compound & symmetry & system & functional & remark & result \\
\hline
P_1 on bare monoclinic HfO2(-111) & - & - & rev-vdW-DF2 & the same calculation in r2SCAN+rVV10 missed its lab check on barriers & lowest-barrier direction's hop activation energy 1.169 eV; activation energy for adatom hopping in the second easiest direction 1.247 eV \\
α-cristobalite SiO2(101) slab bearing 4.9 single silanols (≡Si-OH) per square nanometer of surface & - & band of the antisymmetric W-F stretch of F bonded to W (the lower in wavenumber of 2 such; one mode per cell) at the reacting site after the step O-SiMe3* + WF6 → O-WF5* + SiMe3F (earlier: SiMe3(NMe2) binds at O-H and loses NMe2 as HNMe2), cell area 1.6 nm² & DFT (PBEsol) & the product may have lower forms & average interatomic distance in the bonds that stretch 1.884 angstrom \\
SiH3CH3* → CH3* + SiH3* on Cl-precovered, Si-terminated CoSi2(111) (9.9 Cl/nm²) & - & surface cell area 1.12 nm² & optB88-vdW//rev-vdW-DF2 & the same calculation in rev-vdW-DF2 missed its lab check on clean surfaces' barriers; the layer has a lower arrangement that the search missed; the surface itself rearranges; may include a further rebuilding of the surface; no saddle, and the path may rise further & highest energy on the proposed pathway, relative to the vapour-phase reactant 3.14 eV \\
MFM capacitor at V = 0 (film: Pca21 Hf0.5Zr0.5O2 (001), both electrodes: Mo (110)) & - & 8 cation planes thick, ordered alloy, bcc Mo strained to fit the film, abrupt single-domain model, polarization counted from cubic fluorite, with Pt in place of the metal of the electrode's first plane at its top interface, at the bottom electrode & r²SCAN+rVV10 & this method missed its lab check; an electrode reconstructed; includes any change in the interface's bonding & Φn(P away from electrode) − Φn(P toward electrode) 0.35 eV; effective screening length λ 0.027 angstrom \\
β-Si3N4(0001) functionalized with NH2 at 6.0/nm² and NH at 6.0/nm² & - & band of the rock of NH2 bonded to two Si (one mode per cell) at the reacting site after the step N-MoF5* + N2H4 → N-MoF4(NHNH2)* + HF (earlier: MoF6 binds at N-H and loses F as HF; one surface proton had also moved), cell area 1.5 nm² & r²SCAN+rVV10 & not checked against measurements; the product may have lower forms; less sure, as it couples to atoms that were held & absolute IR intensity A per cell (E-field perpendicular to the surface) 14 km/mol \\
alpha-Al2O3 & - & complex of a Ga dopant on an Al site and a C dopant on an Al site, charge 0, spin 1/2, about C1 symmetry, nucleus: O with 1 C at 1.39 Å and 3 Al at 1.97 to 2.18 Å, 1.39 Å from the atom with the most spin & HSE06 hybrid DFT & this charge is never the stable one & oxygen-17 hyperfine interaction tensor eigenvalue closest to zero 0.71 MHz; ¹⁷O HFC principal value Aii (second largest in magnitude) -2.22 MHz; ¹⁷O A-tensor eigenvalue of largest magnitude -42.0 MHz; core-polarization contribution to the ¹⁷O isotropic hyperfine coupling constant 8.24 MHz \\
pristine GaAs(110) & - & Al atom (in C2H6Al; bonded to 2 C, and to 2 As of the surface) of the adsorbed product of the step AlMe3 → AlMe2* + Me*, coverage = 0.74/nm2 & HSE06 ΔSCF on r²SCAN+rVV10 geometries & its lab check passed, but had no case like this; its calibration, in a metal, may not carry over; the product may have lower forms & EB(Al 2p3/2) (adsorbate-free surface E_vac = 0, calibrated to one experimental line) 77.96 eV \\
4H-SiC & P63mc & complex of a P dopant on a C site and an As dopant on a Si site, on the hexagonal site of C and the quasi-cubic site of Si, magnetic moment 0 μB at charge +2 and 1 μB at charge +1, metastable configuration at charge +2 & r²SCAN + one-dimensional multiphonon theory with HSE06 coupling & the same atoms are lower as another defect; one charge is never the lowest (negative U); the pair isn't bound at some charges; other routes probably dominate; such values missed their lab check badly, and real capture can be far faster & direct MPE hole capture cross section at 300 K (initial charge +1) 1.7e-23 cm² \\
slab of hexagonal wurtzite Zn0.67Mg0.33O(0001) in contact on both sides with the Ti-terminated surface of short-circuited TiB2(0001) electrodes & - & 8 cation planes thick, ordered alloy with zigzag chains of the rarer cation, AlB2-type TiB2 strained to fit the film, single domain, at the interface that the polarization points toward & r²SCAN+rVV10 & not checked against measurements; the electrode is strained by up to 7.3%; an interface reacted; the film reconstructed here & interlayer spacing between the last cation layer of the film and the first electrode layer 2.72 angstrom; rumpling of the electrode's first atomic plane 0.04 angstrom; net Bader charge on the half of the electrode adjacent to the interface 10.32 e/nm²; average Bader charge per O atom in the film's outermost O layer -1.40 e; height of the film's outermost O atom relative to its last cation plane 1.47 angstrom \\
GaN & - & complex of a Si dopant on a Ga site and an Al dopant on a Ga site, charge +1, atom: N with 1 Si at 1.79 Å, 1 Al at 1.95 Å and 2 Ga at 2.02 Å, 1.8 Å from the defect & PBEsol ΔSCF on r²SCAN geometries & such values missed their lab check & N 1s XPS chemical shift relative to the defect-free host 0.79 eV \\
bare AlN(10-10) & - & surface Al atom (bonded to 3 N, and to Xe of the adsorbate; 0.1 Å below the adsorbate-free surface's top heavy atom) beside reacted XeF2 (split into Xe (on Al) and 2 × F (on Al)), coverage 1.08 per nm² & HSE06 ΔSCF on r²SCAN+rVV10 geometries & its lab check passed, but had no case like this; other products may be lower & Al 2p3/2 core-level shift with respect to the substrate line 0.75 eV \\
bare MgO(100) & - & ligand transfer O* + SiF4 → O-SiF3* + F*, which hands F to a top Mg atom (originally bonded to 5 O), 1.41 nm² cell & rev-vdW-DF2//r²SCAN+rVV10 & not checked against measurements; a halogen has also taken the site of a surface O & reaction energy from the separated reactants to the product, at the best site found -1.27 eV \\
monoclinic ZrO2(001) with a bridging hydroxyl coverage of 7.5 OH/nm² & - & reaction O-Hf(C5H5)(NMe2)2* + H2O → O-Hf(C5H5)(NMe2)(OH)* + HNMe2 (co-reactant's ligand exchange; following O-H* + HfCp(NMe2)3 → O-Hf(C5H5)(NMe2)2* + HNMe2; the grafted Hf is bonded to two O and one OH of the surface), 1.07 nm² surface cell & r²SCAN+rVV10 & - & zero-point correction to E_ads before reaction 0.11 eV; ZPE contribution to the overall reaction energy, with reactants and products both at infinite separation 0.03 eV \\
TiN(111), with a full layer of NH in the places of the next N & - & reaction N-TiF3* + NH3 → N-TiF2(NH2)* + HF (co-reactant's ligand exchange; following N-H* + TiF4 → N-TiF3* + HF; the grafted Ti is bonded to one N of the surface), 0.93 nm² cell & transition-state theory on r²SCAN+rVV10 & this method missed its lab check on barriers; the products lie above the transition state & log10 of the rate in s⁻¹ per unoccupied site for gas-phase reactant at 1 Torr crossing the barrier at 100 °C -8.4; log10 of the rate in s⁻¹ per unoccupied site for gas-phase reactant at 1 Torr crossing the barrier at 200 °C -6.2; log10 of the rate in s⁻¹ per unoccupied site for gas-phase reactant at 1 Torr crossing the barrier at 300 °C -4.8; log10 of the rate in s⁻¹ per unoccupied site for gas-phase reactant at 1 Torr crossing the barrier at 400 °C -3.8; log10 of the rate constant in s⁻¹ from the adsorbed state at 100 °C -3.5; log10 of the rate constant in s⁻¹ from the adsorbed state at 200 °C 0.0 \\
amorphous MgSiO3 & - & one He atom, at one cell's lowest site, centred 2.52 Å from the nearest atom of the undisturbed glass, closest contact He to Mg 2.49 Å & PBE0-D3(BJ) on r²SCAN+rVV10 geometries & not checked against measurements; a learned potential made the glass; bonds of the glass change & incorporation energy relative to the isolated gas species (negative if bound) -0.04 eV \\
Zn/Hf co-substituted wurtzite AlN with cation-site fractions of 16.7% Zn and 16.7% Hf & - & biaxially strained (-3%) (0001) film, single Al32Zn8Hf8N48 SQS, coherent polarization reversal through the layered hexagonal phase & r²SCAN+rVV10 & - & transition-state cell volume normalized per cation site 21.18 Å³; c/a ratio at the transition state 1.615; computed band gap Eg (at the transition state) 2.43 eV \\